Computed values

According to AM05, Co_Au in A15 AuV3 (on 1 of 8 sublattice sites) (remark: doubtful: it includes the strain energy of another functional's geometry) has a substitution energy of -0.56 eV. According to DFT-PBEsol, orthorhombic Ti4GeN2O (space group Amm2, no. 38) has a volume of 11.0 Å³ per atom. At the DFT-PBEsol level, the (010) surface of BaLa5Sb6 (space group C2/m) (6.9 Å film) shows a work function of 3.75 eV. At the DFT-PBEsol level, Zn_In (q = 0) in orthorhombic ZnInYS3 (space group Cmcm, no. 63) (36-site supercell) shows a net spin moment of the cell of 1 μB and a largest spin moment on one atom of 0.382 μB. At the hybrid DFT (HSE06) level, the (100) face of tetragonal PdCa3Ba (space group I4mm, no. 107) (5.7 Å thin film) (remark: doubtful: the gap is so narrow that the bands may be crossed or inverted) shows a computed smallest direct gap of 0.120 eV. At the DFT (r2SCAN) level, monoclinic Ge2Si2C (space group Cm, no. 8) shows a density of states within about 0.4 eV of the Fermi level of 0.038 states/eV per atom. According to SevenNet-0 (machine-learned potential), the (101) face of tetragonal IrCr (space group P4/mmm, no. 123) (10.7 Å thin film) has a surface energy of 1.81 J/m². According to SevenNet-l3i5+D3(BJ) (machine-learned potential), tetragonal PbO2 (space group I4/m, no. 87) has an energy of formation of -0.80 eV per atom. Experiment gives PbO2 (rutile, P42/mnm) a formation enthalpy of -277 kJ/mol (298 K).